DFT-PBEsol predicts that HfMoC₂ in P4/mmm has a ρ_calc of 11.19 g/cm³, an average nearest-neighbor distance ⟨dNN⟩ of 2.221 Å, an a of 3.157 Å, a c-axis length of 4.441 Å and an average distance from the Mo site to its 6 nearest neighbors of 2.229 Å.

DFT-PBEsol predicts that AuInFe4Se8 in F-43m has a ρ_calc of 7.201 g/cm³, an average nearest-neighbor distance ⟨dNN⟩ of 2.405 Å, an a of 10.25 Å and an average distance from the Fe site to its 6 nearest neighbors of 2.391 Å.

DFT-PBEsol gives K₂ZnF₂Cl₂ in I4/mmm a ρ_calc of 2.663 g/cm³, an average nearest-neighbor distance ⟨dNN⟩ of 2.242 Å, an a of 5.011 Å, a c-axis length of 12.54 Å and an average distance from the Zn site to its 2 nearest neighbors of 1.921 Å.

DFT-PBEsol predicts that CoNi₃Pt₈ in Pm-3m has a ρ_calc of 16.17 g/cm³, an average nearest-neighbor distance ⟨dNN⟩ of 2.464 Å, an a of 5.692 Å and an average distance from the Pt site to its 4 nearest neighbors of 2.465 Å.

DFT-PBEsol gives Mg2CrMoO8 in Amm2 a ρ_calc of 3.570 g/cm³, an average nearest-neighbor distance ⟨dNN⟩ of 1.757 Å, an a of 6.349 Å, a cell parameter along the b axis of 5.623 Å, a c-axis length of 8.457 Å and an average distance from the Mo site to its 4 nearest neighbors of 1.768 Å.

DFT-PBEsol predicts that VSi4C5 in Imm2 has a ρ_calc of 3.498 g/cm³, an average nearest-neighbor distance ⟨dNN⟩ of 1.892 Å, an a of 3.081 Å, a cell parameter along the b axis of 15.60 Å, a c-axis length of 4.412 Å and an average distance from the V site to its 4 nearest neighbors of 1.962 Å.

DFT-PBE predicts that Cs₂BiAsO₄ in C2 has a ρ_calc of 5.168 g/cm³, an average nearest-neighbor distance ⟨dNN⟩ of 2.223 Å, an a of 8.189 Å, a cell parameter along the b axis of 9.839 Å, a c-axis length of 5.761 Å and a lattice angle β of the conventional cell of 121.8 °.

DFT-PBEsol gives HScO2 in Pmn21 a ρ_calc of 3.482 g/cm³, an average nearest-neighbor distance ⟨dNN⟩ of 1.420 Å, an a of 3.183 Å, a cell parameter along the b axis of 4.558 Å, a c-axis length of 5.126 Å and an average distance from the Sc site to its 6 nearest neighbors of 2.127 Å. Experiment gives HScO2 (orthorhombic, Cmcm) a density of 3020 kg/m³.

DFT-PBEsol gives HgMg₃S₂Se₂ in P3m1 a ρ_calc of 4.110 g/cm³, an average nearest-neighbor distance ⟨dNN⟩ of 2.509 Å, an a of 4.153 Å, a c-axis length of 13.41 Å and an average distance from the Mg site to its 4 nearest neighbors of 2.530 Å.

rev-vdW-DF2 gives SnPSe₃ in C2/m a ρ_calc of 4.528 g/cm³, an average nearest-neighbor distance ⟨dNN⟩ of 2.382 Å, an a of 6.886 Å, a cell parameter along the b axis of 12.17 Å, a c-axis length of 7.128 Å and a lattice angle β of the conventional cell of 108.3 °. In the lab, SnPSe3 (phase not stated) shows a density of 5.11 g/cm³ (monoclinic).

DFT (LDA) predicts that RhPt in R-3m has a ρ_calc of 17.60 g/cm³, an average nearest-neighbor distance ⟨dNN⟩ of 2.703 Å, an a of 2.716 Å and an average distance from the Rh site to its 12 nearest neighbors of 2.709 Å.

DFT-PBEsol gives PtSnO₂ in R-3m a ρ_calc of 9.891 g/cm³, an average nearest-neighbor distance ⟨dNN⟩ of 2.065 Å, an a of 3.263 Å, a c-axis length of 18.89 Å and an average distance from the Sn site to its 6 nearest neighbors of 2.195 Å.